Bi3SbO2S4 (Cm) was studied in HSE06 hybrid DFT (remark: doubtful: it includes the strain energy of another functional's geometry), where its energy of mixing ΔE_mix (reference states: Bi2OS2 and Sb2OS2, both in space group C2/m) equals 23.20 meV per atom.